Relaxed structures from a DFT study of C on Sb's site at the Sb core of the 30° Shockley partial in AlSb (F-43m)

They can include metastable forms and reference structures, such as a clean host or a free molecule. Learned potentials proposed many of the starting structures, and made any amorphous part.

The defect in the dipole's cell (Al288CSb287, charge -3), relaxed in r2SCAN:
576
Lattice="23.3494 -21.4254 1.0394 22.1577 21.4254 -0.9375 0 0 17.4789" pbc="T T T"
Sb 13.613 10.244 -0.396
Al 31.266 11.263 -0.37
Al 16.154 11.128 -0.26
Sb 18.729 6.678 -0.211
Sb 26.316 6.689 -0.179
Al 21.258 7.567 -0.176
Al 28.828 7.591 -0.241
Sb 21.24 10.241 -0.19
Sb 28.795 10.262 -0.243
Al 23.768 11.139 -0.186
Sb 16.185 13.812 -0.231
Al 18.727 14.696 -0.152
Al 26.298 14.718 -0.201
Sb 26.482 17.374 -0.165
Al 18.786 4.001 -0.141
Al 26.385 4.015 -0.12
Sb 23.777 13.808 -0.144
Sb 18.799 17.372 -0.059
Al 16.533 0.433 0.025
Al 21.344 18.273 -0.033
Sb 14.073 -0.504 0.101
Al 14.017 -3.185 0.236
Al 6.965 -3.39 0.266
Al 29.265 -3.115 0.253
Sb 31.912 -7.564 0.426
Sb 11.561 -4.24 0.404
Sb 34.466 -3.905 0.418
Al 11.659 -6.853 0.49
Al 34.445 -6.613 0.527
Sb 9.076 -7.493 0.559
Al 37.031 -3.059 0.914
Sb 6.754 -0.648 0.934
Al 4.334 0.386 1.043
Sb 44.864 -0.469 1.166
Al 42.38 0.448 1.235
Sb 4.646 3.07 1.336
Sb 37.189 -0.396 1.372
Al 7.202 3.973 1.457
Sb 7.245 6.664 1.526
Al 37.577 4.09 1.617
Sb 37.616 6.751 1.655
Al 9.795 7.53 1.714
Sb 12.438 3.051 1.841
Sb 35.066 3.276 1.809
Al 32.57 7.679 1.79
Sb 32.54 10.345 1.796
Al 12.344 11.167 1.765
Sb 14.912 6.672 1.871
Sb 30.091 6.7 1.936
Sb 17.436 10.246 1.937
Al 14.961 3.986 1.958
Al 30.155 4.023 2.003
Sb 22.53 6.676 2.017
Al 17.445 7.565 1.961
Al 25.05 7.571 2.008
Sb 25.021 10.241 1.998
Al 19.972 11.134 1.993
Al 27.538 11.146 1.954
Sb 19.992 13.811 2.033
Sb 27.541 13.807 1.978
Al 22.527 14.705 2.047
Sb 10.441 -0.732 2.087
Sb 32.738 -0.445 2.122
Sb 20.077 3.112 2.064
Sb 27.651 3.118 2.069
Al 22.595 4.003 2.079
Sb 22.634 17.378 2.115
Al 25.195 18.269 2.054
Sb 17.763 -0.461 2.239
Sb 25.298 -0.456 2.22
Al 12.816 0.412 2.25
Al 20.253 0.44 2.218
Al 27.807 0.444 2.182
Sb 20.399 -18.296 2.399
Al 22.928 -17.4 2.366
Sb 22.994 -14.721 2.447
Al 22.985 -6.691 2.448
Sb 15.32 -4.041 2.428
Sb 22.919 -4.016 2.372
Al 17.829 -3.137 2.365
Al 25.441 -3.129 2.38
Al 17.972 -13.801 2.506
Al 25.53 -13.842 2.461
Sb 25.549 -11.159 2.488
Sb 17.974 -11.132 2.531
Al 28.084 -10.274 2.546
Al 20.492 -10.248 2.484
Sb 20.465 -7.575 2.461
Sb 28.072 -7.59 2.508
Al 15.413 -6.708 2.522
Sb 30.562 -4.009 2.483
Al 33.091 -3.071 2.535
Al 12.937 -10.305 2.648
Al 30.605 -6.69 2.586
Al 10.421 -3.357 2.642
Al 35.05 0.737 2.621
Sb 33.168 -11.19 2.697
Sb 12.934 -7.665 2.66
Sb 35.717 -7.556 2.745
Al 7.906 -6.715 2.84
Sb 7.867 -4.067 2.762
Al 38.268 -6.7 2.984
Sb 38.33 -4.018 3.075
Al 8.144 0.303 3.109
Al 40.899 -3.145 3.176
Sb 3.053 -0.475 3.212
Al 0.576 0.443 3.284
Sb 41.14 -0.473 3.407
Al 38.648 0.406 3.513
Sb 8.513 2.984 3.599
Sb 38.797 3.109 3.754
Sb 11.075 6.589 3.923
Al 36.362 7.628 3.863
Al 11.078 3.869 3.972
Al 33.859 4.214 3.999
Sb 33.813 6.856 3.985
Al 13.604 7.541 4.032
Sb 13.614 10.243 3.974
Al 31.305 11.17 4.036
Al 28.83 7.585 4.13
Sb 28.797 10.251 4.128
Al 16.154 11.136 4.111
Sb 16.182 13.823 4.143
Sb 16.27 3.109 4.178
Sb 31.422 3.123 4.176
Al 18.791 4.003 4.232
Al 26.38 4.005 4.25
Sb 18.731 6.68 4.16
Sb 26.317 6.679 4.191
Al 21.258 7.566 4.196
Sb 21.237 10.24 4.182
Al 23.763 11.134 4.187
Sb 23.777 13.805 4.224
Al 18.728 14.701 4.221
Al 26.305 14.697 4.183
Al 31.516 0.425 4.33
Sb 23.87 3.11 4.276
Sb 18.811 17.378 4.314
Sb 26.355 17.366 4.258
Al 21.366 18.275 4.324
Sb 21.521 -0.454 4.417
Sb 29.017 -0.454 4.413
Al 16.483 0.438 4.398
Al 24.025 0.437 4.396
Sb 24.175 -18.303 4.542
Al 21.628 -3.127 4.541
Sb 14.01 -0.476 4.483
Al 19.146 -17.398 4.602
Al 26.729 -17.425 4.555
Sb 26.791 -14.737 4.645
Al 21.734 -13.826 4.64
Sb 24.256 -7.585 4.645
Al 19.194 -6.686 4.646
Sb 19.112 -4.014 4.564
Sb 26.723 -4.024 4.591
Al 14.092 -3.155 4.633
Al 29.249 -3.119 4.632
Sb 19.211 -14.717 4.677
Al 29.336 -13.858 4.742
Sb 29.365 -11.165 4.745
Sb 21.748 -11.146 4.669
Al 24.277 -10.264 4.669
Al 16.709 -10.242 4.725
Sb 16.683 -7.574 4.709
Al 26.785 -6.702 4.677
Sb 14.202 -11.146 4.827
Sb 31.917 -7.563 4.796
Al 11.669 -6.776 4.843
Sb 34.486 -3.904 4.785
Al 31.903 -10.264 4.858
Al 34.452 -6.614 4.895
Sb 11.64 -4.136 4.853
Sb 9.137 -7.6 5.017
Al 6.709 -3.133 5.072
Al 35.108 0.743 5.239
Al 37.074 -3.093 5.266
Sb 6.821 -0.463 5.328
Al 4.347 0.437 5.383
Sb 44.826 -0.465 5.565
Al 42.331 0.443 5.642
Sb 37.417 -0.462 5.724
Sb 4.639 3.107 5.697
Al 7.235 3.905 5.795
Sb 7.262 6.617 5.878
Al 37.602 4.095 5.96
Sb 37.621 6.755 6.03
Sb 35.103 3.267 6.133
Al 9.8 7.519 6.076
Al 12.345 11.166 6.134
Sb 10.297 -0.63 6.194
Sb 12.434 3.034 6.218
Sb 14.909 6.669 6.242
Al 32.575 7.661 6.212
Sb 32.558 10.314 6.222
Al 14.945 3.982 6.329
Al 30.143 4.025 6.344
Sb 30.085 6.7 6.312
Al 17.441 7.563 6.33
Sb 17.434 10.244 6.305
Al 27.542 11.139 6.327
Sb 20.078 3.116 6.439
Sb 27.641 3.115 6.442
Sb 22.531 6.677 6.388
Al 25.051 7.569 6.377
Sb 25.022 10.241 6.369
Al 19.969 11.13 6.365
Sb 19.995 13.806 6.401
Sb 27.54 13.804 6.363
Al 22.529 14.698 6.421
Sb 32.955 -0.381 6.474
Al 22.596 4.002 6.452
Sb 22.598 17.372 6.506
Al 25.13 18.279 6.476
Sb 17.745 -0.452 6.606
Sb 25.263 -0.461 6.611
Al 12.666 0.366 6.641
Al 20.241 0.443 6.586
Al 27.762 0.441 6.583
Al 22.92 -17.401 6.736
Sb 22.9 -4.017 6.748
Sb 20.388 -18.3 6.771
Sb 22.992 -14.721 6.816
Al 25.528 -13.837 6.829
Sb 20.457 -7.57 6.839
Al 22.978 -6.692 6.823
Sb 15.353 -4.021 6.836
Sb 30.588 -3.987 6.846
Al 17.851 -3.125 6.753
Al 25.424 -3.133 6.754
Al 17.974 -13.793 6.876
Sb 25.552 -11.153 6.856
Sb 17.968 -11.122 6.907
Al 28.089 -10.267 6.915
Al 20.488 -10.244 6.858
Sb 28.083 -7.581 6.876
Al 15.413 -6.689 6.899
Al 33.122 -3.035 6.891
Al 12.933 -10.273 7.025
Sb 12.922 -7.623 7.026
Al 30.618 -6.674 6.953
Al 10.387 -3.131 7.02
Sb 33.171 -11.199 7.064
Sb 35.717 -7.556 7.117
Al 7.89 -6.696 7.225
Sb 7.89 -4.043 7.293
Al 38.267 -6.694 7.365
Sb 38.331 -4.01 7.471
Al 40.906 -3.137 7.558
Sb 3.092 -0.464 7.562
Al 8.27 0.317 7.599
Al 0.614 0.446 7.642
Sb 41.063 -0.457 7.829
Al 38.558 0.476 7.969
Sb 8.514 3.009 8.001
Sb 38.786 3.152 8.136
Al 36.357 7.636 8.236
Al 11.075 3.881 8.336
Sb 11.077 6.598 8.294
Sb 13.617 10.246 8.344
Al 33.859 4.094 8.355
Sb 33.839 6.769 8.371
Al 13.605 7.545 8.401
Al 31.295 11.202 8.418
Sb 16.259 3.108 8.548
Sb 31.387 3.151 8.538
Sb 18.727 6.68 8.531
Al 28.826 7.585 8.506
Sb 28.797 10.255 8.505
Al 16.159 11.132 8.482
Sb 16.193 13.817 8.51
Al 31.601 0.485 8.618
Al 18.779 4.002 8.603
Al 26.381 4.009 8.624
Sb 26.313 6.682 8.565
Al 21.255 7.566 8.567
Sb 21.237 10.241 8.554
Al 23.764 11.135 8.56
Sb 23.778 13.807 8.6
Al 18.738 14.7 8.591
Al 26.305 14.702 8.572
Sb 26.354 17.371 8.65
Sb 29.093 -0.444 8.747
Sb 23.868 3.11 8.651
Sb 18.832 17.376 8.69
Al 21.389 18.274 8.73
Sb 21.483 -0.453 8.801
Al 16.45 0.435 8.768
Al 23.991 0.436 8.781
Sb 24.179 -18.299 8.906
Al 26.727 -17.408 8.922
Al 21.617 -3.127 8.926
Sb 13.974 -0.466 8.855
Al 19.151 -17.394 8.978
Sb 19.214 -14.714 9.046
Sb 26.794 -14.727 9.013
Al 21.738 -13.826 9.011
Sb 21.754 -11.147 9.036
Al 24.282 -10.264 9.038
Sb 24.263 -7.584 9.012
Al 19.18 -6.681 9.024
Al 26.791 -6.695 9.042
Sb 19.099 -4.008 8.964
Sb 26.733 -4.016 8.954
Al 14.067 -3.136 9.022
Al 29.263 -3.113 8.992
Al 29.348 -13.876 9.091
Sb 29.369 -11.177 9.106
Al 16.697 -10.235 9.102
Sb 16.665 -7.565 9.093
Sb 14.182 -11.124 9.212
Al 31.904 -10.27 9.223
Sb 31.914 -7.568 9.164
Al 11.653 -6.718 9.207
Sb 11.598 -4.075 9.21
Sb 34.471 -3.907 9.155
Al 34.447 -6.615 9.266
Sb 9.131 -7.574 9.396
Al 6.711 -3.137 9.599
Al 37.038 -3.062 9.65
Sb 6.806 -0.459 9.736
Al 4.338 0.442 9.768
Sb 44.897 -0.467 9.934
Al 42.403 0.442 9.988
Sb 37.192 -0.4 10.111
Sb 4.63 3.114 10.064
Al 7.218 3.936 10.164
Sb 7.255 6.638 10.252
Al 37.58 4.087 10.358
Sb 37.62 6.748 10.397
Al 9.799 7.52 10.445
Sb 35.068 3.275 10.549
Al 12.344 11.163 10.504
Sb 12.421 3.036 10.59
Sb 14.906 6.669 10.613
Al 32.573 7.695 10.562
Sb 32.539 10.365 10.61
Sb 10.268 -0.626 10.675
Al 14.933 3.981 10.699
Al 30.157 4.031 10.747
Sb 30.094 6.71 10.685
Al 17.439 7.563 10.702
Sb 17.436 10.246 10.68
Sb 25.023 10.244 10.741
Al 19.973 11.135 10.738
Al 27.54 11.155 10.699
Sb 27.547 13.817 10.747
Sb 20.065 3.111 10.81
Sb 27.653 3.122 10.812
Al 22.586 4 10.823
Sb 22.527 6.675 10.76
Al 25.048 7.573 10.75
Sb 20 13.814 10.778
Al 22.537 14.709 10.8
Sb 32.739 -0.446 10.858
Al 27.808 0.447 10.922
Sb 22.655 17.383 10.91
Al 25.221 18.276 10.911
Sb 25.3 -0.455 10.96
Sb 17.681 -0.449 11.003
Al 12.636 0.369 11.022
Al 20.193 0.438 10.971
Sb 20.406 -18.3 11.139
Al 22.933 -17.403 11.107
Sb 22.919 -4.017 11.113
Al 17.8 -3.122 11.144
Al 25.441 -3.128 11.12
Sb 22.999 -14.723 11.186
Al 17.974 -13.799 11.245
Al 25.534 -13.842 11.205
Sb 25.552 -11.159 11.227
Al 20.494 -10.248 11.223
Sb 20.466 -7.574 11.202
Sb 28.075 -7.592 11.241
Al 22.986 -6.692 11.189
Sb 15.284 -4.004 11.249
Sb 30.564 -4.011 11.218
Sb 17.975 -11.129 11.269
Al 28.087 -10.276 11.275
Al 15.385 -6.671 11.281
Al 30.607 -6.691 11.322
Al 33.092 -3.072 11.27
Sb 33.169 -11.197 11.435
Al 12.91 -10.213 11.405
Sb 12.874 -7.548 11.423
Al 10.355 -3.141 11.424
Al 35.051 0.734 11.355
Sb 35.718 -7.559 11.484
Al 7.905 -6.682 11.623
Al 38.27 -6.701 11.723
Sb 7.875 -4.044 11.827
Sb 38.334 -4.02 11.812
Al 40.904 -3.147 11.913
Sb 3.14 -0.464 11.983
Al 8.206 0.327 11.966
Al 0.639 0.437 12.05
Sb 41.144 -0.475 12.148
Al 38.651 0.402 12.25
Sb 8.473 3.016 12.374
Sb 38.804 3.103 12.491
Al 36.361 7.642 12.592
Al 11.043 3.864 12.7
Al 33.864 4.207 12.743
Sb 11.067 6.586 12.667
Sb 33.821 6.848 12.737
Sb 13.611 10.237 12.716
Al 13.596 7.533 12.773
Al 31.283 11.281 12.828
Sb 16.239 3.096 12.921
Sb 31.425 3.123 12.915
Sb 18.722 6.671 12.902
Sb 26.325 6.694 12.933
Al 21.252 7.564 12.939
Al 28.835 7.61 12.875
Sb 21.241 10.24 12.924
Sb 28.805 10.283 12.877
Al 16.15 11.131 12.852
Al 23.77 11.141 12.933
Sb 16.179 13.819 12.883
Sb 23.874 3.116 13.015
Al 18.769 3.992 12.977
Al 26.383 4.017 12.99
Sb 23.788 13.812 12.973
Al 18.723 14.698 12.962
Al 26.313 14.723 12.963
Sb 21.518 -0.452 13.142
Sb 29.021 -0.455 13.149
Al 24.023 0.442 13.13
Al 31.519 0.424 13.067
Sb 18.795 17.376 13.061
Sb 26.494 17.383 13.087
Al 21.344 18.274 13.082
Al 16.37 0.424 13.179
Sb 24.184 -18.304 13.284
Al 19.152 -17.402 13.34
Al 26.736 -17.426 13.306
Sb 19.122 -4.015 13.309
Sb 26.729 -4.027 13.326
Al 21.634 -3.125 13.283
Sb 13.852 -0.48 13.288
Sb 19.218 -14.721 13.412
Sb 26.796 -14.738 13.392
Al 21.74 -13.83 13.378
Sb 21.755 -11.15 13.404
Al 24.282 -10.267 13.409
Sb 16.679 -7.573 13.442
Sb 24.261 -7.588 13.382
Al 19.191 -6.686 13.384
Al 26.79 -6.704 13.412
Al 29.254 -3.12 13.368
Al 29.338 -13.851 13.457
Sb 29.364 -11.159 13.475
Sb 14.199 -11.127 13.546
Al 16.711 -10.239 13.46
Sb 31.917 -7.563 13.532
Sb 34.484 -3.905 13.521
Al 13.96 -3.146 13.453
Al 31.904 -10.264 13.592
Al 11.582 -6.623 13.613
Al 34.452 -6.614 13.632
Sb 11.423 -3.956 13.739
Sb 9.07 -7.464 13.871
Al 37.07 -3.095 14
Al 35.107 0.735 13.972
Sb 6.971 -0.603 14.177
Al 4.478 0.376 14.177
Sb 44.835 -0.467 14.304
Al 6.982 -3.359 14.405
Al 42.338 0.445 14.38
Sb 4.658 3.074 14.439
Sb 37.415 -0.466 14.458
Al 7.204 3.991 14.522
Sb 7.248 6.678 14.617
Al 37.604 4.091 14.69
Sb 37.627 6.751 14.75
Al 9.798 7.534 14.812
Sb 35.109 3.254 14.871
Al 32.573 7.671 14.948
Al 12.344 11.169 14.873
Sb 12.36 2.978 14.972
Sb 14.883 6.632 14.984
Sb 30.088 6.704 15.048
Sb 17.423 10.225 15.045
Sb 32.557 10.328 14.956
Al 14.903 3.933 15.072
Al 30.146 4.028 15.081
Sb 22.548 6.696 15.126
Al 17.421 7.539 15.07
Al 25.07 7.609 15.115
Sb 25.066 10.291 15.108
Al 19.96 11.118 15.104
Al 27.591 11.236 15.068
Sb 19.984 13.795 15.141
Sb 27.648 13.924 15.112
Sb 32.956 -0.384 15.212
Sb 20.085 3.121 15.173
Sb 27.644 3.118 15.178
Al 22.604 4.017 15.189
Al 22.517 14.692 15.16
Sb 22.583 17.364 15.249
Al 25.124 18.243 15.22
Sb 17.755 -0.458 15.32
Sb 25.272 -0.461 15.34
Al 20.25 0.446 15.31
Al 27.768 0.443 15.317
Sb 20.393 -18.299 15.513
Al 22.927 -17.404 15.478
Sb 22.916 -4.019 15.48
Al 17.844 -3.13 15.486
Al 25.437 -3.133 15.49
Al 12.562 0.317 15.521
Sb 22.996 -14.723 15.557
Al 17.98 -13.798 15.608
Al 25.532 -13.842 15.576
Sb 25.554 -11.157 15.599
Sb 17.977 -11.13 15.635
Al 20.495 -10.249 15.592
Sb 20.466 -7.577 15.568
Sb 28.084 -7.582 15.613
Al 15.402 -6.708 15.634
Al 22.985 -6.694 15.557
Sb 15.345 -4.041 15.561
Sb 30.589 -3.988 15.585
Al 33.122 -3.036 15.629
Al 12.93 -10.261 15.74
Al 28.089 -10.268 15.651
Sb 12.901 -7.612 15.724
Al 30.618 -6.675 15.691
Sb 33.169 -11.188 15.804
Sb 35.714 -7.554 15.856
Al 7.877 -6.119 16.003
Al 9.801 -3.455 15.997
Al 38.262 -6.695 16.103
C 7.886 -4.096 16.052
Sb 38.313 -4.011 16.209
Al 40.88 -3.134 16.293
Sb 3.099 -0.489 16.301
Al 0.624 0.445 16.375
Al 8.01 0.5 16.394
Sb 10.289 -0.808 16.596
Sb 41.049 -0.454 16.557
Al 38.547 0.481 16.702
Sb 8.469 3.126 16.74
Sb 38.783 3.157 16.873
Sb 11.069 6.614 17.037
Al 36.364 7.618 16.957
Al 11.061 3.906 17.084
Al 33.86 4.082 17.087
Sb 33.845 6.753 17.092
Al 13.603 7.544 17.142
Sb 16.264 3.098 17.282
Sb 31.387 3.145 17.274
Al 31.601 0.481 17.357
Sb 23.875 3.113 17.385
Sb 21.508 -0.454 17.518
Sb 29.093 -0.446 17.485
Al 24.009 0.439 17.509
Sb 24.185 -18.302 17.65
Al 19.149 -17.392 17.716
Al 26.744 -17.44 17.67
Al 21.737 -13.826 17.749
Sb 19.123 -4.02 17.676
Sb 26.736 -4.018 17.694
Al 21.635 -3.128 17.653
Sb 19.213 -14.713 17.785
Sb 26.796 -14.749 17.757
Al 29.335 -13.856 17.841
Sb 21.754 -11.147 17.775
Al 16.708 -10.255 17.831
Al 24.282 -10.262 17.778
Sb 16.681 -7.587 17.811
Sb 24.264 -7.583 17.75
Al 19.191 -6.693 17.751
Al 26.793 -6.698 17.782
Sb 29.363 -11.164 17.851
Sb 14.195 -11.147 17.913
Al 31.901 -10.265 17.965
